DFT results

Crystal	Symmetry	Method	Computed energy gap [eV]
Nb3CO2	No. 164	DFT (r2SCAN)	0.00